Compound & Space group & System & Method & Result \\
\hline
Lu(CH$_3$ON)$_2$(HCO$_2$)$_3$ & C2, No. 5 & - & r²SCAN & ω$_{max}$ 3555 1/cm; maximum longitudinal phonon frequency at the Gamma point 3555 1/cm; mean vibrational frequency 994 1/cm; Debye temperature from the mean lattice vibrational frequency 1906 K; largest frequency gap in the phonon band structure 1225 1/cm; vibrational zero-point energy 184.8 meV per atom \\
Ba3Cr2WO9 & P63/mmc & at 600 K & r²SCAN+U & cubic anharmonic force as a percentage of the harmonic force at classical thermal displacements 22; percentage contribution of four-phonon processes to the scattering of heat-carrying phonons 9; wave-like tunneling share of κ$_L$ in percent 15 \\